Computed values

- Rh5Sr2Ge4 (Fmmm, no. 69), neutral Ge vacancy, periodic cell with 33 atoms: DFT-PBEsol density of states within about 0.4 eV of the Fermi energy 0.401 states/eV per atom
- AuRu2Sc3 (P4/mmm, no. 123), neutral Au-on-Ru antisite, periodic cell with 24 atoms: MS-PBEl density of states within about 0.4 eV of the Fermi energy 0.439 states/eV per atom
- β-W-type InNb3: DFT (LDA) density of states within about 0.4 eV of the Fermi energy 1.354 states/eV per atom
- Sr2FePbO6 (P21/c), neutral Fe-on-Pb antisite, 40-atom cell: DFT (r2SCAN) (remark: not the ground state) density of states within about 0.4 eV of the Fermi energy 0.082 states/eV per atom, net spin magnetisation per cell 20 μ_B, largest atomic spin magnetic moment 3.528 μ_B
- WTa6Ti (Pm-3, no. 200), Hf-on-Ti substitution, site fraction 1/4: r2SCAN+rVV10 density of states within about 0.4 eV of the Fermi energy 0.898 states/eV per atom
- TiAl3Cu (Cm): DFT (r2SCAN) density of states within about 0.4 eV of the Fermi energy 0.581 states/eV per atom
- LaVNiP2 (I-4m2), neutral P vacancy, 25-atom cell: hybrid DFT (HSE06) density of states within about 0.4 eV of the Fermi energy 0.286 states/eV per atom, degree of spin polarisation around EF 35.24 %, net spin magnetisation per cell 11.74 μ_B, largest atomic spin magnetic moment 2.242 μ_B
- Sb3AsTe3 (C2/m): DFT (LDA) density of states within about 0.4 eV of the Fermi energy 0.182 states/eV per atom
- Sn3Zr5Si (P6_3/mcm, no. 193), As-on-Sn substitution, site fraction 1/12: DFT-PBEsol density of states within about 0.4 eV of the Fermi energy 0.553 states/eV per atom
- Pd5LaCaAs2 (P4/mmm, no. 123), neutral Pd self-interstitial, periodic cell with 36 atoms: DFT-PBEsol density of states within about 0.4 eV of the Fermi energy 0.378 states/eV per atom
- Mn3N2 (P4/mmm, no. 123), Fe-on-Mn substitution (5-fold site), site fraction 1/24: DFT-PBEsol density of states within about 0.4 eV of the Fermi energy 0.671 states/eV per atom, degree of spin polarisation around EF 4.27 %, net spin magnetisation per cell 0.480 μ_B, largest atomic spin magnetic moment 2.478 μ_B
- Sc4As3Te (P6_3/mmc, no. 194), Bi-on-As substitution (site 1 of 2), 16.7% Bi-doped: DFT-PBEsol density of states within about 0.4 eV of the Fermi energy 0.378 states/eV per atom
- MgHf2Zr2N5 (Cm): AM05 density of states within about 0.4 eV of the Fermi energy 0.211 states/eV per atom
- CoMgK2H6 (P-3, no. 147): optPBE-vdW density of states within about 0.4 eV of the Fermi energy 0.288 states/eV per atom
- NbHfCS (P-6m2, no. 187), Ti-on-Nb substitution, site fraction 1/8: DFT-PBEsol density of states within about 0.4 eV of the Fermi energy 0.341 states/eV per atom
- Zr6HfSc (P-6m2, no. 187), neutral Zr self-interstitial, periodic cell with 24 atoms: OFR2 density of states within about 0.4 eV of the Fermi energy 1.070 states/eV per atom
- Sr3Ir2Ga4 (C2/m): hybrid DFT (HSE06) density of states within about 0.4 eV of the Fermi energy 0.492 states/eV per atom
- Al8Ni4Ca (C2/m, no. 12), neutral Ca-on-Ni antisite, periodic cell with 26 atoms: hybrid DFT (HSE06) density of states within about 0.4 eV of the Fermi energy 0.254 states/eV per atom
- In3Au2Pd3 (P6_3/mcm, no. 193), Pt-on-Au substitution, site fraction 1/8: DFT (r2SCAN) density of states within about 0.4 eV of the Fermi energy 0.411 states/eV per atom
- In4N2PAs (P3m1, no. 156), Te-on-P substitution, site fraction 1/4: DFT (r2SCAN) density of states within about 0.4 eV of the Fermi energy 0.089 states/eV per atom
- Ga2La6NO (Fm-3m, no. 225), neutral La vacancy, periodic cell with 30 atoms: r2SCAN+D3(BJ)-ATM density of states within about 0.4 eV of the Fermi energy 0.586 states/eV per atom
- Mn2NbHf (Fm-3m, no. 225), neutral Nb vacancy, periodic cell with 32 atoms: DFT-PBEsol density of states within about 0.4 eV of the Fermi energy 1.016 states/eV per atom, degree of spin polarisation around EF -39.90 %, net spin magnetisation per cell 9.312 μ_B, largest atomic spin magnetic moment 0.787 μ_B
- MoZrTi2C4 (R3m, no. 160), neutral C vacancy (next to 3 Mo and 3 Ti), periodic cell with 32 atoms: hybrid DFT (HSE06) (remark: doubtful: the average over energy may be far from the value at the Fermi level itself, and can even change the other way) density of states within about 0.4 eV of the Fermi energy 0.218 states/eV per atom
- AlGaIr2Ca2 (C2/c, no. 15), Au-on-Ir substitution, site fraction 1/8: DFT (LDA) density of states within about 0.4 eV of the Fermi energy 0.442 states/eV per atom
- Ta3Sc3Cd2Mg (Fmm2, no. 42): DFT (r2SCAN) (remark: doubtful: the average over energy may be far from the value at the Fermi level itself, and can even change the other way) density of states within about 0.4 eV of the Fermi energy 0.603 states/eV per atom
- Pd2Ta5 (I4/mmm, no. 139): DFT (r2SCAN) density of states within about 0.4 eV of the Fermi energy 0.812 states/eV per atom
- WTa (P-1, no. 2), Zr-on-Ta substitution (site 3 of 4), site fraction 1/16: WC density of states within about 0.4 eV of the Fermi energy 0.736 states/eV per atom
- GaMo6Si (Pm-3, no. 200), Al-on-Si substitution, site fraction 1/4: DFT-PBEsol density of states within about 0.4 eV of the Fermi energy 0.464 states/eV per atom
- Sn3Ti5 (P6_3/mcm, no. 193), Ta-on-Ti substitution (15-fold site), site fraction 1/20: HSE03 density of states within about 0.4 eV of the Fermi energy 0.630 states/eV per atom
- GaTi7N2 (Fm-3m, no. 225): HSE12 (remark: doubtful: the average over energy may be far from the value at the Fermi level itself, and can even change the other way) density of states within about 0.4 eV of the Fermi energy 0.636 states/eV per atom
- ZrSc4Mg (P4/mmm, no. 123), Lu-on-Sc substitution (next to 8 Sc and 4 Zr), site fraction 1/16: MS-B86bl density of states within about 0.4 eV of the Fermi energy 1.381 states/eV per atom
- Nb2FePd (P4/mmm), Ni substituting for Fe, 25% Ni: DFT-PBEsol density of states within about 0.4 eV of the Fermi energy 0.956 states/eV per atom